According to r2SCAN meta-GGA, SrAg4Bi2 (R-3m, No. 166) has an unscreened Drude ħω_p of 2.27 eV, a lowest unscreened intraband plasma energy over electric-field directions of 2.21 eV, a first (lowest) plasmon energy of 10.66 eV, an α_s (opaque sample) of 52 %, a T_vis of a 10 nm film of 22 % and a hyperbolic bandwidth of 0.00 eV.
According to r2SCAN meta-GGA, Ca3LaIr8 (P3m1, No. 156) has a formation energy per atom of -0.59 eV atom⁻¹.